Calculations on hexagonal Ga2Y in P6/mmm ([0001] axis strained uniaxially by -3%) with r2SCAN (remark: doubtful: two programs disagree under PBEsol) yield an E_strain of 7.713 meV atom⁻¹ and a tension-positive uniaxial stress of -3.642 GPa.

Calculations on rhombohedral AlGaO3 in R-3 (+1.6% equibiaxial strain in (0001)) with PBEsol+D3 yield an E_strain of 7.193 meV atom⁻¹ and an average in-plane stress (σxx + σyy)/2 (tensile > 0) of 7.681 GPa.

Calculations on orthorhombic ordered Hf0.25Ti0.75O2 in Immm ([010] axis strained uniaxially by +1.5%) with PET-OMAD-S (machine-learned potential) yield an E_strain of 2.765 meV atom⁻¹ and a tension-positive uniaxial stress of 5.426 GPa.

Calculations on monoclinic Ge5Si2Sn5 in Cm (+1.8% [100]/[010] shear strain) with PET-OMat-S (machine-learned potential) yield an E_strain of 1.058 meV atom⁻¹ and a shearing stress of 0.673 GPa.